Within r2SCAN, Ca7IrN6 (Ibam) is found to have a hole mass (along a) of 1.4 m_e, a hole mass (along b) of 7.6 m_e and a hole mass (along c) of 37 m_e.

LiCo(CO3)(PO4) (P21) was studied in r2SCAN+U, where its hole mass (along b) equals 2.1 m_e and its hole mass (along a) equals 14 m_e.

Within r2SCAN, Li2Ti3O7 (P21/m) is found to have a hole mass (along b) of 5.1 m_e, a hole mass (at 4° from the normal to the bc plane) of 8.3 m_e and a hole mass (at 4° from c) of 11 m_e.

Within r2SCAN+U, the cobalt indium gallium oxide CoInGa2O6 (C2/c) is found to have a hole mass (at 17° from the normal to the ab plane) of 2.5 m_e, a hole mass (along b) of 4.6 m_e and a hole mass (at 17° from a) of 6.5 m_e.

Cs2FI (P4/nmm) was studied in r2SCAN+rVV10, where its hole mass (in the ab plane) equals 3.1 m_e and its hole mass (along c) equals 22 m_e.

the strontium gallium tin hydride SrGaSnH (P3m1) was studied in r2SCAN, where its hole mass (in the ab plane) equals 0.13 m_e and its hole mass (along c) equals 0.78 m_e.

C11H12Cl4CuN2 (C2/c) was studied in r2SCAN+rVV10, where its hole mass (along a) equals 7.8 m_e and its hole mass (along b) equals 12 m_e.

Lu6O12Se (R-3) was studied in r2SCAN, where its hole mass (in the ab plane) equals 2.8 m_e and its hole mass (along c) equals 6.9 m_e.